orthorhombic intermetallic Fe3Pd3Ni2 in Pmmm, no. 47 was studied in BEEF-vdW, where its density of electronic states g(E) within roughly 0.2 eV on either side of the Fermi level equals 0.714 states/eV per atom, its spin polarisation in the vicinity of the Fermi level equals -63.99 % and its maximum local spin moment equals 3.088 Bohr magnetons. Within TPSS, monoclinic V2GaO6 (vanadium gallium oxide) in C2/m, no. 12 is found to have a density of electronic states g(E) within roughly 0.2 eV on either side of the Fermi level of 0.348 states/eV per atom, a spin polarisation in the vicinity of the Fermi level of 98.74 % and a maximum local spin moment of 0.507 Bohr magnetons. Within DFT (LDA), VNi2 in I4/mmm is found to have a density of electronic states g(E) within roughly 0.2 eV on either side of the Fermi level of 0.797 states/eV per atom and a ⟨v_F⟩ of 2.273 10⁵ m/s. Within DFT-PBEsol, Ti4Au3 in I4/mmm is found to have a density of electronic states g(E) within roughly 0.2 eV on either side of the Fermi level of 0.783 states/eV per atom.